Within HSE06, an O vacancy defect adjacent to a F substitutional on O in monoclinic HfO2 (in its lowest form at each charge) (remark: the pair may not be bound; the supercell may bias an open shell's anisotropy; not checked against measurements) is found to have a Fermi level above E_V at which the stable charge state changes between +3 and +2, for a hydrostatic volume change of -1.5% of 3.450 eV, a Fermi level above E_V at which the stable charge state changes between +3 and +2, for a hydrostatic volume change of +1.5% of 3.547 eV, a thermodynamic transition level ε(+3/+2) relative to the valence band maximum under -2% biaxial strain in the (001) plane of 3.501 eV, a thermodynamic transition level ε(+3/+2) relative to the valence band maximum under +2% biaxial strain in the (001) plane of 3.564 eV, a CTL (+3/+2) referenced to the valence band edge at -1% strain, uniaxial loading along [100] of 3.502 eV and a CTL (+3/+2) referenced to the valence band edge at +1% strain, uniaxial loading along [100] of 3.485 eV.